Simulation summary

At the HSE level, Sc2GeI2 (R-3m) shows a computed energy band gap of 0.41 eV. According to GGA-PBEsol, C40 NbGe2 has an ω_log of 20.4 meV, a λL (clean limit) of 74 nm, a clean-limit coherence length of 82 nm, a superconducting gap variation over the Fermi surface of 23 % and a λ⟨ω²⟩ of 293 meV².